Calculated properties

| Compound | Symmetry | Case | Method | Result |
|---|---|---|---|---|
| ZrVS₄ | Cm, monoclinic | - | r2SCAN+D3(BJ) | lowest optical phonon at the zone centre (negative if imaginary) 99.51 cm⁻¹ |
| SrHg2Sn2 | I4/mmm | - | r2SCAN | density 8.466 g/cm³; mean distance to the nearest neighbour 3.004 Å; lattice constant a 4.776 Å; lattice constant c 12.49 Å; mean distance from the Sn site to its 8 nearest neighbours 3.172 Å |
| BaPbF2Br2 | P4mm | - | r2SCAN | volume 23.8 Å³/atom |
| Au₃GeS₄ | I4̄2m, tetragonal | - | MACE-MPA-0 (machine-learned potential) | formation energy -0.02 eV/atom |
| Mo₄Al₃Pt | Fmm2, orthorhombic | - | r2SCAN | theoretical band gap 0.00 eV |
| FeSi₂ | Fm3̄m, cubic | (001) in-plane biaxial strain of +3.6%, no out-of-plane cell relaxation | PET-OMat-S (machine-learned potential) | energy relative to the unstrained cell 31.29 meV/atom; mean in-plane stress, positive in tension 10.33 GPa |
| HgP₂ | Pna2₁, orthorhombic | - | PBEsol | hole mass (harmonic mean over directions) 0.421 m_e; shear modulus (Hill average) 32.32 GPa; Young's modulus (Hill average) 83.24 GPa; Poisson's ratio (Hill average) 0.288; longitudinal speed of sound in a polycrystal 4.112 km/s |
| InGaBi₂S₂ | Cm, monoclinic | [001]–[010] shear strain: +3.38% | HSEsol+SOC | theoretical smallest direct gap 0.422 eV |